Calculated properties

amorphous SiO2 with 4.1 OH per nm², reaction O-H* + benzaldehyde → O-(benzaldehyde·H)*, 1.45 nm² cell, gas at 10 Pa by transition-state theory on HSE06-D3(BJ)//r2SCAN+rVV10 (remark: r2SCAN+rVV10 missed its lab check on sticking probabilities; one patch of a glass that a learned potential made; the product can fall back, so it assumes a further step that takes 1 s; the slab has a lower form) → log10 of the net rate per site in s⁻¹, ignoring competing reactions (150 °C) -5.9, log10 of the net rate per site in s⁻¹, ignoring competing reactions (250 °C) -6.2, log10 of the net rate per site in s⁻¹, ignoring competing reactions (350 °C) -7.6, log10 of the net rate per site in s⁻¹, ignoring competing reactions (450 °C) -8.7
amorphous Si<sub>3</sub>N<sub>4</sub> with 4.3 NH<sub>2</sub> and 4.3 NH per 100 Å² of surface, reaction Ru(tmm)(CO)3 → Ru(tmm)(CO)2* + CO (Ru(tmm)(CO)3 = tricarbonyl(trimethylenemethane)ruthenium) at a full inhibitor layer of acetylacetone (enol) (bound by Hacac + NH2* → C5H7O2* + NH3; 3.4 per nm²), surface cell area 1.16 nm², p = 10 Pa by transition-state theory on optB88-vdW//r2SCAN+rVV10 (remark: not checked against measurements; from a constrained structure, not a true saddle; its edge-sharing tetrahedra may be unusually reactive; one patch of a glass that a learned potential made; the final products' energy is unknown; the slab has a lower form; with estimated vibrations) → log10 of the net rate per site in s⁻¹, ignoring competing reactions (150 °C) -69.4, log10 of the net rate per site in s⁻¹, ignoring competing reactions (250 °C) -56.2, log10 of the net rate per site in s⁻¹, ignoring competing reactions (350 °C) -47.2